Simulation summary

rock-salt CsH (space group Fm-3m), no spin by r²SCAN+rVV10 -> ΔE_f -0.3 eV per atom; vs experiment: CsH (NaCl type, Fm-3m): formation enthalpy = -11.92 kcal/mol
NaBaAg2Te4 (space group P4mm) by r²SCAN+rVV10 -> atomic volume 29 A^3/atom
HfClF3 (space group Fmmm, #69) by r²SCAN+rVV10 -> atomic volume 18 A^3/atom
LuHf2B6 (space group P6/mmm) by r²SCAN -> magnetic moment 0.0 Bohr magnetons per atom
LiTmO2 (space group I4_1/amd, #141) by HSE -> atomic volume 12 A^3/atom
Hf3Ni4Si4 (space group Immm) by GGA-PBE -> density ρ 9.41 g/cm^3, energy relative to competing phases -20 meV atom⁻¹, atomisation energy per atom 5.98 eV per atom, D(E_F) 0.25 per eV per atom
Ba2Hg2Te3F2 (space group I-4m2) by r²SCAN -> magnetic moment 0.0 Bohr magnetons per atom
Cs2MoCl6 (space group I4/mmm, #139) by r²SCAN+rVV10 -> maximum local moment m_max 1.34 μ_B, spontaneous magnetization 0.00 T
Mn2Rh4PtAlB2 (space group P2/m) by r²SCAN -> maximum local moment m_max 4.16 μ_B, spontaneous magnetization 0.00 T, unsigned degree of spin polarisation at E_F 0.0 %, magnetic energy difference ΔE = E_other − E_FM (lowest-energy other order) -31 meV per magnetic atom
Mg3MnC (space group P3m1, #156) by r²SCAN -> density ρ 2.86 g/cm^3, atomisation energy per atom 3.10 eV per atom, D(E_F) 0.403 per eV per atom
Sc2AlSi2 (space group I4/mmm, #139) by GGA-PBE -> computed band gap 0.0 eV
La2IrO6 (space group P2_1/c, #14) by r²SCAN -> maximum local moment m_max 1.11 μ_B, spontaneous magnetization 0.00 T, magnetic energy difference ΔE = E_other − E_FM (lowest-energy other order) -20.8 meV per magnetic atom